Computed values

## monoclinic Bi3Mn6SSe2 (C2/m, #12)
HSE06 results
remark: not the ground state
E_form: -0.5 eV atom⁻¹

## hexagonal tungsten disilicide (P6222, #180), +0.5% uniaxial strain parallel to [1-100]
MACE-MPA-0 (machine-learned potential) results
lowest q = 0 optical phonon frequency ν_opt (minus sign if imaginary): 119.8 cm^-1

## Ga2Al2P3Bi (P3m1)
r2SCAN results
density of states within about 0.2 eV of the Fermi energy: 0.119 states/eV per atom

## CsRbSr2Bi2 (P4mm)
r2SCAN results
hole conductivity effective mass (directional harmonic mean): 0.840 m₀